{"formula": "SrLaMgSbO6", "sg": "Pc", "case": "(001) surface", "xc": "r2SCAN meta-GGA", "remark": "may be polar", "surface energy [J/m2]": 1.56}
{"formula": "Sr5Sn2P6", "sg": "Pbam", "case": "(110) surface plane", "xc": "r2SCAN meta-GGA", "surface energy [J/m2]": 0.66}
{"formula": "LiRuO2", "sg": "C2/m", "case": "(100) surface plane", "xc": "r2SCAN meta-GGA", "surface energy [J/m2]": 0.95}
{"formula": "NiHf15O32", "sg": "P1", "case": "(111) surface plane, NSP calculation", "xc": "r2SCAN meta-GGA", "remark": "may be polar", "surface energy [J/m2]": 1.48}
{"formula": "CsSc2S3", "sg": "P-3m1", "case": "(01-13) surface", "xc": "r2SCAN meta-GGA", "surface energy [J/m2]": 0.49}
{"formula": "MnB31N32", "sg": "P-43m", "case": "(110) surface plane", "xc": "r2SCAN meta-GGA", "surface energy [J/m2]": 2.46}
{"formula": "Li6Cu4MgZn4Si5S20", "sg": "I-4", "case": "(121) surface plane", "xc": "r2SCAN meta-GGA", "surface energy [J/m2]": 0.54}
{"formula": "Y3Cd2Ga4Ge2", "sg": "P-3m1", "case": "(01-13) surface plane", "xc": "r2SCAN meta-GGA", "surface energy [J/m2]": 0.90}
{"formula": "double perovskite Sr2AlTaO6", "sg": "Fm-3m", "case": "(210) surface plane", "xc": "r2SCAN meta-GGA", "surface energy [J/m2]": 1.59}
{"formula": "CsMo3Se3", "sg": "P6_3/m", "case": "(21-30) surface plane", "xc": "r2SCAN+rVV10", "surface energy [J/m2]": 0.36}
{"formula": "Sc4Co2GaGe", "sg": "P4/mmm", "case": "(100) surface", "xc": "r2SCAN meta-GGA", "surface energy [J/m2]": 1.49}
{"formula": "BeCO3", "sg": "R-3", "case": "(10-11) surface", "xc": "r2SCAN+rVV10", "surface energy [J/m2]": 0.54}
{"formula": "LuSnF7", "sg": "P2_1/c", "case": "(100) surface plane", "xc": "r2SCAN meta-GGA", "surface energy [J/m2]": 0.84}
{"formula": "Mg2CdAs2", "sg": "Ibca", "case": "(011) surface plane", "xc": "r2SCAN meta-GGA", "surface energy [J/m2]": 0.65}
{"formula": "Ta2O5", "sg": "Pmmn", "case": "(110) surface plane", "xc": "r2SCAN meta-GGA", "surface energy [J/m2]": 0.77}
{"formula": "Ir4Cu2Ga9", "sg": "P-4c2", "case": "(100) surface plane", "xc": "r2SCAN meta-GGA", "surface energy [J/m2]": 1.40}
{"formula": "hcp Ag", "sg": "P6_3/mmc", "case": "(20-21) surface plane", "xc": "r2SCAN meta-GGA", "surface energy [J/m2]": 0.98, "lab value": "Ag (Fm-3m): mean surface energy 1.14 J/m² (crystal-vapor)"}
{"formula": "Li3BiO4", "sg": "P4_2/mnm", "case": "(100) surface plane", "xc": "r2SCAN+rVV10", "surface energy [J/m2]": 0.87}
{"formula": "Y2AcS4", "sg": "Cmcm", "case": "(001) surface plane", "xc": "r2SCAN meta-GGA", "surface energy [J/m2]": 0.75}
{"formula": "LiSr2CuGa2Te2O12", "sg": "P-1", "case": "(001) surface plane", "xc": "r2SCAN+U", "surface energy [J/m2]": 0.63}
{"formula": "Nb2Fe2CoSi", "sg": "Cmcm", "case": "(130) surface plane", "xc": "r2SCAN meta-GGA", "surface energy [J/m2]": 2.54}
{"formula": "Mg2RhCuSb2", "sg": "I-42d", "case": "(110) surface", "xc": "r2SCAN+rVV10", "surface energy [J/m2]": 1.17}
{"formula": "Ga12Al11ReN24", "sg": "R3", "case": "(10-10) surface", "xc": "r2SCAN meta-GGA", "surface energy [J/m2]": 2.08}
{"formula": "KLi2VS4", "sg": "I-42m", "case": "(110) surface plane", "xc": "r2SCAN meta-GGA", "surface energy [J/m2]": 0.30}
{"formula": "Co7Al3", "sg": "C2/m", "case": "(31-2) surface plane", "xc": "r2SCAN meta-GGA", "surface energy [J/m2]": 2.24}
{"formula": "tetragonal BaNi2As2", "sg": "I4/mmm", "case": "(001) surface, no spin", "xc": "r2SCAN meta-GGA", "surface energy [J/m2]": 0.73}
{"formula": "Li3La2As3", "sg": "P6_3/mcm", "case": "(10-12) surface plane", "xc": "r2SCAN+rVV10", "surface energy [J/m2]": 0.87}
{"formula": "Zr5Ir3C", "sg": "P6_3/mcm", "case": "(20-21) surface plane", "xc": "r2SCAN meta-GGA", "surface energy [J/m2]": 1.97}
{"formula": "Ca3YSc8O16", "sg": "Pm", "case": "(001) surface", "xc": "r2SCAN meta-GGA", "surface energy [J/m2]": 1.22}
{"formula": "ScTaFe4", "sg": "P-6m2", "case": "(10-11) surface", "xc": "r2SCAN meta-GGA", "surface energy [J/m2]": 2.54}
{"formula": "Sc6Ir2O", "sg": "P2_1/c", "case": "(001) surface plane", "xc": "r2SCAN meta-GGA", "surface energy [J/m2]": 1.37}
{"formula": "Ba2BiGaO6", "sg": "Fm-3m", "case": "(210) surface plane", "xc": "r2SCAN+rVV10", "surface energy [J/m2]": 1.26}